## added Mo atom in a-In₂O₃, charge +6, Fermi level at the gap centre, ⟨lowest-energy site⟩ averaged over the simulation cells
PBEsol on r²SCAN geometries results
remark: not checked against measurements; a learned potential made the glass
solution energy with respect to elemental bulk Mo: -7.45 eV
solution energy relative to a free molybdenum atom: -14.56 eV

## added Nb atom in a-Ru₅₀Ta₅₀, relaxed from the largest voids, site-averaged
DFT (r2SCAN) results
remark: a learned potential made the glass
QTAIM charge of Nb at the equilibrium position: 0.67 e
V_Bader(Nb) at the energy minimum: 14.5 Å^3
Nb magmom, relaxed site: 0.0 Bohr magnetons
separation of the niobium atom from its closest neighbor in the relaxed state: 2.52 Å

## reaction P2* → 2 P* on Ru/Si-terminated CsCl-type RuSi(110)
r²SCAN+rVV10//rev-vdW-DF2 results
remark: the same calculation in rev-vdW-DF2 missed its lab check
intrinsic activation energy of the surface step, from the adsorbed reactant: 0.52 eV

## a-Ta₂O₅, one Ar atom, at the bottleneck of one simulation cell, within a ring of 5 Ta and 5 O, centered 1.99 Å from the nearest atom of the unperturbed glass, shortest contact Ar···O 2.47 Å
r²SCAN on r²SCAN+rVV10 geometries results
remark: not checked against measurements; a learned potential made the glass; bonds of the glass change
permeation energy barrier ΔE_perm (top of the easiest pathway through the glass, with the free gas as zero): 3.56 eV
energy barrier for diffusion along the easiest path through the glass (highest point minus lowest-energy site): 3.07 eV

## amorphous SiO2 with 4.1 OH per nm², reaction O-H* + HfCp2Cl2 → O-Hf(C5H5)Cl2* + CpH (HfCp2Cl2 = dichlorobis(cyclopentadienyl)hafnium), 1.45 nm² cell, gas at 10 Pa
transition-state theory on optB88-vdW//r²SCAN+rVV10 results
remark: r2SCAN+rVV10 missed its lab check on sticking probabilities; a higher saddle may lie on the way; one patch of a glass that a learned potential made; the adsorbed and transition states count from slightly different forms of the surface; the slab has a lower form; with estimated vibrations
common logarithm of the forward reaction rate coefficient (per second, from the adsorbed state) at 250 °C: -1.6

## hydroxylated α-Al2O3(1-102), with 4.1 terminal OH and 4.1 bridging OH per nm², band of the O-H stretch of hydrogen-bonded OH bonded to three Al (5 modes per cell), 1.2 nm² cell
r²SCAN+rVV10 results
remark: such values missed their lab check in r2SCAN+rVV10
harmonic freq. (intensity-weighted avg.): 2858 cm⁻¹
harmonic band position after H → D exchange: 2090 cm⁻¹

## zinc blende GeSi, Pb atom occupying a Ge lattice site, ordered model, charge q = 0
hybrid DFT (HSE06) results
direction-independent on-site spring constant k of lead: 11.7 eV/Å²

## reaction Ir(C2H4)(Cp)* → Ir(C2H4)* + (Cp)* on Ir(111)
rev-vdW-DF2 results
remark: this method puts whole depositions too far uphill
reaction energy E_rxn, non-interacting separate adsorbates: -0.39 eV

## gas-phase reaction SiH3Br → SiH2Br + H
r²SCAN+rVV10//PBE0-D3(BJ) results
remark: not checked against measurements
enthalpy change for the reaction at 298 K: 360.7 kJ mol⁻¹

## F on O's site in amorphous In-Ga-Zn oxide (In:Ga:Zn = 2:2:1), at an O site originally bonded to In at 2.10 Å, In at 2.11 Å, In at 2.16 Å, In at 2.65 Å, Fermi level at the conduction band minimum, against ½F2 and ½O2
HISS results
remark: a learned potential made the glass; not checked against measurements; one site in one model; includes a lasting rearrangement of the glass
charged-state formation energy (q = +1): -0.42 eV
charged-state formation energy (q = -1): -0.18 eV

## sinoite (disilicon dinitride oxide), Sb atom occupying a Si lattice site, charge 0, spin 1/2, about C1 symmetry, nucleus: Si with 1 O at 1.63 Å and 3 N at 1.69 to 1.72 Å, 3.07 Å from the atom with the most spin
hybrid DFT (HSE06) results
remark: the isotropic part lacks core polarization
Fermi-contact hyperfine coupling a for silicon-29: 8.31 MHz
anisotropic HF interaction constant b for ²⁹Si (defined by A∥ = a + 2b): -0.81 MHz

## Cl substituting for Al at the coincidence interface of RuAl(110) with Ta-terminated WC-type TaN(0001), one solute atom per 1.51 nm², matched at 6:10 surface cells, rotated by 24.7°, TaN strained by 1.6% and -0.5%
DFT (r2SCAN) results
remark: not checked against measurements; an idealized interface, with no sites tried inside the TaN; its electronic state is unsure; the host has moments that may be an artifact; may not be fully relaxed; the conductor would break within itself first
EFS^seg, bulk RuAl substitutional site to RuAl fracture surface (negative if bound): -3.68 eV

## clean (110) surface of molybdenum, reaction [CH3O3S]* + Mo(CO)6 → [CH3O3S]Mo(CO)5* + CO at a full inhibitor layer of methanesulfonic acid (bound by MeSO3H → CH3SO3* + ½ H2; 5.9 per nm²), 1.54 nm² surface unit cell
r²SCAN+rVV10 results
d(Mo–O) of the reacting pair at the TS: 2.95 Å
d(Mo–C) of the reacting pair at the TS: 3.00 Å

## β-Ga2O3 (C2/m) with Ta on 2.5% of the Ga sites (9.5×10²⁰ cm⁻³), periodic array of neutral dopants, site beside 6 O, at the undoped r2SCAN lattice, no spin-orbit coupling
TASK on r²SCAN geometries results
remark: not checked against measurements
rigid-band Fermi level above the CBM of the pristine host at the same electron density: 0.971 eV
rigid-band density of states at the Fermi level of the undoped host at the same electron concentration: 1.8e+21 per eV per cm³

## ditantalum nitride (P3̄m1), randomly distributed O_N substitutional defects, concentration 36% on the nitrogen sublattice, 12.1 per 100 sites overall
DFT-PBEsol results
remark: a cell changed shape, which a film might not allow
shortest O–O distance: 2.78 Å
minimum O–N nearest-neighbor distance: 2.80 Å
minimum O–Ta nearest-neighbor distance: 2.19 Å
shortest N–N distance: 2.87 Å
minimum N–Ta nearest-neighbor distance: 2.15 Å
shortest Ta–Ta distance: 2.73 Å

## Si(111) surface with each topmost Si atom bonded to one H atom, etch step (*Si)GeHF2 + HF(g) → *SiH + GeHF3(g) (HF breaking the last Ge-Si back bond), 1.15 nm² supercell
HSE06-D3(BJ)//r²SCAN+rVV10 with a CCSD(T) cluster correction results
remark: not checked against measurements
adsorption energy E_ads before reaction (negative = exothermic): -0.30 eV
overall reaction energy (isolated reactants to isolated products): -0.06 eV
reaction energy before product desorption (relative to isolated reactants): -0.24 eV
desorption energy of the gas-phase product: 0.18 eV

## an extra Ca atom in hydrogenated amorphous carbon (a-C:H) with 36% H, charge +1, Fermi level at mid-gap, mean over cells' lowest sites
DFT (r2SCAN) results
remark: not checked against measurements; the glass is a bond-switching model; the glass settled further in some cells; charge or spin leaves the guest in some cells
solution energy with respect to elemental bulk Ca: 0.33 eV
solution energy relative to a free calcium atom: -1.78 eV

## Co(0001) + adatom, reaction Co(acac)* → Co(acac)(g) at the added Co atom (originally bonded to 3 Co), surface unit cell of 1.31 nm²
r²SCAN+rVV10 results
remark: not checked against measurements; a state may be metastable
energy cost of releasing the etch product from the surface into the gas phase: 3.97 eV

## clean RuAl(110) slab, surface Al atom (bonded to 6 Ru and 2 Al, and to N and Si of the adsorbate; 0.2 Å above the adsorbate-free surface's top heavy atom) beside reacted SiH3(NMe2) (split into C2H7NSi (on Al and Ru) and 2 × H (on Ru)), coverage 1.00 × 10¹⁴ cm⁻²
PBEsol ΔSCF on r²SCAN+rVV10 geometries results
remark: its lab check passed, but had no case like this; other products may be lower
Al 2p3/2 binding energy shift relative to the substrate peak: 0.61 eV

## the gas-phase ion-pair formation e⁻ + LaHCl2 → LaHCl⁺ + Cl⁻ + e⁻
CCSD(T)//ωB97X-D3(BJ) results
remark: not checked against measurements
0 K thermochemical limit for the reaction: 7.54 eV

## ZrNiSi (Pnma), r2SCAN structure, axes b < a < c
r²SCAN + Boltzmann transport with a constant mean free path results
remark: this method missed its lab check; the bands' parts of the mean Hall coefficient nearly cancel, so unequal scattering could change even its sign
ordinary Hall coefficient for B ∥ a and ωcτ ≪ 1 at 295 K (RH < 0 for electrons): -109 ×10⁻¹⁰ m³/C
weak-field ordinary Hall coefficient at 295 K with the magnetic field along the b axis: 3.37 ×10⁻¹⁰ m³/C
RH (ordinary, B → 0, B ∥ c, T = 295 K, negative if electron-like): 48.9 ×10⁻¹⁰ m³/C
orientationally averaged weak-field ordinary Hall coefficient at 295 K: -19.0 ×10⁻¹⁰ m³/C

## H-adatom defect on free-standing monolayer PdS₂ in the pentagonal phase
r²SCAN+rVV10 results
remark: not checked against measurements
formation energy for charge state q = 0, with H₂ gas as the source: 0.93 eV

## amorphous InGaZnO₄ generated with a cooling rate of 270 K/ps, Ga atom (bonded to 4 O; 3.82 Å from the defect) at an O vacancy holding two H (charge 0; as two H on metals; the missing O was bonded to 2 Ga and 1 Zn; nearest metals Zn at 1.8 Å, Ga at 2.0 Å, Ga at 2.2 Å, In at 3.6 Å and Zn at 3.7 Å)
DFT (r2SCAN) results
remark: not checked against measurements; a learned potential made the glass; includes a lasting rearrangement of the glass; with the core hole its sign may differ
initial-state Ga 1s core-level shift (CLS) from the mean Ga binding energy in the defect-free film: 0.59 eV
defect-induced initial-state shift in the Ga 1s binding energy of the same atom: -0.08 eV

## the gas-phase dissociative ionization e⁻ + Si(nPr)(OMe)2 → Si(OMe)2⁺ + nPr + 2 e⁻
CCSD(T)//ωB97X-D3(BJ) results
remark: not checked against measurements
0 K thermochemical limit for the reaction: 10.14 eV